DFT results

A (100) film of CaNiP₂Pd (approximately 8 Å thick, with Ba on the outermost Ca sites) was studied in HSE06, where its density of states within about 0.2 eV of the Fermi level equals 0.285 states/eV per atom.
Within r2SCAN, substitutional O on the F site in FH₃K₄ in Pm-3m, #221 (1 out of 4) is found to have a lattice constant a of 5.539 Å, a mean distance from the doped site to its 6 nearest neighbours of 2.766 Å and a change in volume per atom of 0.374 %.
Within PET-MAD-S 1.6 (machine-learned potential), Al substituting for Cu in Bi2CuO4 in I4/mmm (1 in 5) is found to have a substitution energy of -4.17 eV.
Within HSE06, a (110) film of LaSb (about 15 Å thick, with Y for the outermost La) is found to have a calculated band gap of 0.00 eV.
The (001) surface of Co2Ag2Cu in C2/m (11.0 Å film) was studied in PET-OMat-S (machine-learned potential), where its surface energy equals 1.16 J/m².
Substitutional Ge on the C site in AlC₂Ta₃ in P6₃/mmc, #194 (1 out of 16) was studied in TM (remark: doubtful: it includes the strain energy of another functional's geometry), where its substitution energy equals 4.81 eV.
A (100) film of As₂LaZn (thickness ≈ 8 Å, indices referred to the ordered cell, Cd substituted for the outermost Zn) was studied in mBEEF, where its work function equals 4.12 eV.
A neutral missing Nb atom (14-fold site) in MoNb₂TaW₂ in Amm2, #38 (24-atom cell, μ_i = μ_i(pure element)) was studied in r²SCAN+SOC, where its defect formation energy equals 3.52 eV.